r²SCAN+rVV10 run on a single Ga adatom on monolayer MoS2 (remark: the program warned about an electronic state) finished: d_TS(ad–S), shortest, lowest-barrier hop = 2.75 Å, height above the topmost atom of the clean surface at the saddle point of the lowest-barrier hop = 2.10 Å, q_Bader(TS), lowest-barrier hop = 0.59 e, magnitude of the adatom's Hirshfeld spin moment at the transition state of the lowest-barrier hop = 0.20 Bohr magnetons